First-principles data

When bulk GaAs (F-43m) in which 3.12% of the gallium sites are occupied by titanium (impurity density 6.9×10²⁰ cm⁻³) (periodic array of neutral dopants, at the undoped r2SCAN lattice, site symmetry -42m, no spin-orbit coupling) is calculated with LAK on r²SCAN geometries (remark: not checked against measurements; another form is close in energy, and other methods may prefer it; other states lie between the host-like edges), the calculated lowest unoccupied minus highest occupied band energy in the doped supercell over the k-point set is 0.645 eV. When Fd-3m diamond containing 5.5×10²¹ cm⁻³ of substitutional Sn (3.12% of all C sites) (periodic array of neutral dopants, at the undoped r2SCAN lattice, no spin-orbit coupling) is calculated with HSE06 on r²SCAN geometries (remark: not checked against measurements; other states lie between the host-like edges), the calculated lowest unoccupied minus highest occupied band energy in the doped supercell over the k-point set is 4.406 eV. When 4H-SiC:Mg (P63mc, [Mg] = 3.0×10²¹ cm⁻³, 6.25% of Si sites) (periodic array of neutral dopants, site beside 4 C (quasi-cubic), at the undoped r2SCAN lattice, site symmetry 3m, no spin-orbit coupling) is calculated with HSE06 on r²SCAN geometries (remark: not checked against measurements; another form is close in energy, and other methods may prefer it), the calculated lowest unoccupied minus highest occupied band energy in the doped supercell over the k-point set is 0.330 eV. We ran HSE06 on r²SCAN geometries on 4H-SiC (P63mc) with Te on 1.56% of the C sites (7.6×10²⁰ cm⁻³) (periodic array of neutral dopants, site beside 4 Si (hexagonal), at the undoped r2SCAN lattice, site symmetry m, no spin-orbit coupling) (remark: not checked against measurements; another form is close in energy, and other methods may prefer it) and found that its calculated lowest unoccupied minus highest occupied band energy in the doped supercell over the k-point set is 0.591 eV.